Calculated properties

| formula | space group | system | theory | remark | result |
|---|---|---|---|---|---|
| orthorhombic Nb2Ba2O7 | Cmc21 | at 600 K | r2SCAN | - | median heat-carrier speed in the most thermally conductive direction 2.3 km/s; median heat-carrier lifetime in the most thermally conductive direction 0.56 ps |
| tetragonal Ba4SbPO | I4mm | - | HSE06 + SOC | - | intrinsic Seebeck coefficient at 600 K with DOS scattering -394 μV/K; intrinsic Seebeck coefficient at 900 K with DOS scattering -342 μV/K |
| cadmoselite (CdSe) | - | - | r2SCAN | - | fixed-lattice dE_VBM/dT at room temperature 0.21 meV/K; fixed-lattice zero-point renormalisation of the valence band edge 32 meV; valence band edge shift at room temperature (fixed lattice) 82 meV |
| orthorhombic AuTe2I | Pmma | - | r2SCAN + SOC | The undoped crystal's own electrons and holes change the coefficient by 10 μV/K or more up to 10²⁰ per cm³ at 300 K, up to 10²⁰ at 600 K and up to 10²⁰ at 900 K, and the second set's often at heavier doping and lower temperature too. Those values hang on the overlap, and on giving electrons and holes the same relaxation time. r2SCAN can close a real gap. HSE06 gives these bands no gap | ni at room temperature 1.2e+20 per cm³; ni at 600 K 1.6e+20 per cm³; ni at 900 K 2.3e+20 per cm³ |